DFT (PBEsol) run on tetragonal ScIrBa₂O₆ [I4/mmm] (remark: doubtful) finished: volume = 13 Å³ per atom